Compound	Symmetry	Case	Theory	Remark	Formation energy [eV per atom]	measured
Ti2NbPd	P4/mmm	-	SOGGA	doubtful: it includes the strain energy of another functional's geometry	-0.33	-
La8Bi2SbAs3Te2	P-1	-	GGA-PBEsol	-	-1.40	-
MnIrCoGe	F-43m	-	r2SCAN-L	doubtful: it includes the strain energy of another functional's geometry	-0.27	-
Zr2CoSi2	C2/m	-	MACE-MPA-0 (machine-learned potential)	-	-0.91	-
Ca2AuBi	Fm-3m	-	GGA-PBEsol	-	-0.84	-
Pd8TeS	P-4	-	TM	-	-0.21	-
Ca3Cu2O4Br2	I4/mmm	-	DFT-LDA	doubtful: it includes the strain energy of another functional's geometry	-2.25	-
Al2GeO5	Cmcm	-	HSE06 hybrid DFT	-	-2.62	-
AgCl	R3m	-	GGA-PBEsol	-	-0.41	AgCl (chlorargyrite, Fm-3m): formation enthalpy -127.1 kJ/mol (298.15 K)
MoSi2	Pnma	-	GGA-PBEsol	-	-0.57	MoSi2 (tetragonal, I4/mmm): formation enthalpy -131.8 kJ/mol (298 K)
NbCo2Te3	P21/m	2D sheet, layer number N = 1	MACE-MPA-0 (machine-learned potential)	doubtful: it includes the strain energy of another functional's geometry	-0.30	-
Zr3Ti4As4	Immm	-	DFT-LDA	doubtful: it includes the strain energy of another functional's geometry	-0.98	-